formula & system & method & remark & lowest removal energy found among the sites, with any ligands supplied by the surface [eV] \\
\hline
HF/α-Al2O3(1-102) adsorption system (8.2 molecules nm⁻², initially clean surface) & removal of one surface atom as AlF3(g), in-plane supercell area: 1.22 nm2 & rev-vdW-DF2//r2SCAN+rVV10 & not checked against measurements; an upper bound & 4.60 \\
diamond(100)-(2×1), with one H on each dimer atom, after adsorbing 2.0 O per nm² & removal of one surface atom as CO(g), 1.01 nm² cell & r2SCAN+rVV10 & not checked against measurements; a rebuilt layer, which a real surface needn't reach; an upper bound & 3.59 \\
Ge(100) 2×1 with both atoms of every dimer bearing one H, after 2.3 HCl per nm² have adsorbed & removal of one surface atom as GeH2(g), in-plane supercell area: 1.28 nm2 & HSE06//r2SCAN+rVV10 & not checked against measurements; a rebuilt layer, which a real surface needn't reach; an upper bound & 2.32 \\
initially bare tetragonal SrTiO3(001), SrO-ended, after adsorbing 2.5 HCl per nm² & removal of one surface atom as H2O(g), 1.21 nm² cell & RPBE//r2SCAN+rVV10 & not checked against measurements; an upper bound & 0.70 \\
initially unpassivated ZrN(100) with oxygen adsorbed to an areal density of 7.2 atoms/nm² & removal of one surface atom as NO(g), in-plane supercell area: 0.84 nm2 & r2SCAN+rVV10 & not checked against measurements; a rebuilt layer, which a real surface needn't reach; an upper bound; the slab may be too thin & 8.80 \\
Si(111)-F surface with 10.4 nm⁻² of additional adsorbed F on top of one F per top Si atom & removal of one surface atom as SiF2(g), in-plane supercell area: 1.15 nm2 & r2SCAN+rVV10 & not checked against measurements; a rebuilt layer, which a real surface needn't reach; an upper bound & 1.96 \\
Br adsorbed on clean Ru(10-10), coverage 4.4 nm⁻² & removal of one surface atom as RuBr4(g), in-plane supercell area: 0.92 nm2 & r2SCAN+rVV10 & not checked against measurements; an upper bound; r2SCAN+rVV10's magnetism here may be an artefact & 11.75 \\
initially bare 4H-SiC(11-20), after adsorbing 7.5 Cl per nm² & removal of one surface atom as CCl4(g), 1.07 nm² cell & HSE06//r2SCAN+rVV10 & not checked against measurements; an upper bound & 7.87 \\
initially unpassivated GaAs(110) with fluorine adsorbed to an areal density of 13.3 atoms/nm² & removal of one surface atom as AsF3(g), in-plane supercell area: 1.35 nm2 & rev-vdW-DF2//r2SCAN+rVV10 & not checked against measurements; a rebuilt layer, which a real surface needn't reach; an upper bound & 2.78 \\